Calculations on gaseous HfBr⁺ (singlet, cation of: hafnium monobromide) with ωB97X-D3(BJ) yield a Hf–Br distance of 2.344 angstrom.